We ran PET-MAD, on a structure that it relaxed and DFT didn't on the (121) surface plane of tetragonal Pd4Zn (I4/m, tetragonal) and found that its ΔE_ads of O* (MLFF energy, MLFF-optimised geometry) is 1.29 eV, its OH adsorption energy from relaxation with a machine-learned potential is 0.29 eV and its adsorption energy difference E_ads(O) − E_ads(OH) from MLIP relaxations is 1.00 eV.

When the (100) surface plane of tetragonal tetrapalladium sulfide (Pd4S) (P-42_1c, tetragonal) is calculated with learned potential, on a structure that it relaxed and DFT didn't, the ΔE_ads of O* (MLFF energy, MLFF-optimised geometry) is 1.08 eV, the OOH adsorption energy from relaxation with a machine-learned potential is 3.30 eV and the adsorption energy difference E_ads(O) − E_ads(OOH) from MLIP relaxations is -2.22 eV.